{"formula": "Al3Sc", "sg": "Pm-3m", "case": "interstitial N", "xc": "r²SCAN", "remark": "not checked against measurements", "formation energy relative to that of N's most stable site (extreme Al-rich limit, where a native defect costs no energy) [eV]": 0.23, "formation energy relative to that of N's most stable site (extreme Sc-rich limit, where a native defect costs no energy) [eV]": 0.00, "formation energy relative to that of N's most stable site (chemical potentials midway between their two extremes) [eV]": 0.00}
{"formula": "H₃O⁺-assisted Ge–Si bond oxidation by H₂O₂ in aqueous solution for the GeH₂(SiH₃)-SiH₃ cluster model of SiGe", "case": "3 further explicit waters, etchant at 1 mol/L, its parts already together, one-step oxidation", "xc": "ωB97M-V/SMD//B3LYP-D4", "remark": "this method missed its lab check; probably too high, as this functional overestimates saddles with a long O-O bond; ωB97M-V's barriers for Ge and SiGe are far above those from measured etch rates", "Gibbs energy barrier at 25 °C (largest rise from the reactants or any minimum reached first) [kJ/mol]": 143.8, "log10 of the Eyring rate per bond in s⁻¹ (25 °C, 1 mol/L of preassociated etchant)": -12.4}